DFT results

K-phase YSiO<sub>2</sub>N (C2/c), europium dopant on an yttrium site, Wyckoff position 4a at (0, 0, 0), chemical potentials most favourable to the defect
functional: r2SCAN with HSE06 band edges
remark: By its imaginary polar vibration the perfect crystal would distort at 0 K, and these numbers are for the undistorted form
defect formation enthalpy with the Fermi energy at midgap: 0.43 eV

tetragonal LaBiCu<sub>2</sub>O<sub>2</sub>S<sub>2</sub> (P4mm), magnesium dopant on a lanthanum site, growth conditions most conducive to defect formation
functional: r2SCAN with HSE06 band edges
defect formation enthalpy with the Fermi energy at midgap: 0.58 eV

La3CuSiSe7 (P63), La vacancy, in the growth that favours it most
functional: r2SCAN+rVV10 with HSE06 band edges
remark: further charges may be stable
defect formation enthalpy with the Fermi energy at midgap: 1.22 eV

orthorhombic La<sub>4</sub>Bi<sub>2</sub>S<sub>9</sub> (Pnma), sulfur antisite on the bismuth site, 4c site at fractional coordinates (0.06, 0.25, 0.57), growth optimized for forming this defect
functional: r2SCAN+rVV10 with HSE06 band edges
defect formation enthalpy with the Fermi energy at midgap: 2.25 eV

cubic ordered Cd<sub>0.25</sub>Zn<sub>0.75</sub>Te (P-43m), lithium dopant on a cadmium site, growth conditions most conducive to defect formation
functional: r2SCAN+rVV10 with HSE06 band edges
defect formation enthalpy with the Fermi energy at midgap: -0.10 eV

chalcopyrite-type CuPN<sub>2</sub>, oxygen dopant on a nitrogen site, assuming phase equilibrium with the bulk decomposition products
functional: r2SCAN with HSE06 band edges
defect formation enthalpy with the Fermi energy at midgap: 1.93 eV

tetragonal MgBeS<sub>2</sub> (I-42d), aluminum dopant on a magnesium site, growth conditions most conducive to defect formation
functional: r2SCAN with HSE06 band edges
remark: further charges may be stable
defect formation enthalpy with the Fermi energy at midgap: -0.48 eV

rhombohedral CdCN<sub>2</sub> (R-3m), sulfur dopant on a nitrogen site, assuming phase equilibrium with the bulk decomposition products
functional: r2SCAN with HSE06 band edges
defect formation enthalpy with the Fermi energy at midgap: 3.36 eV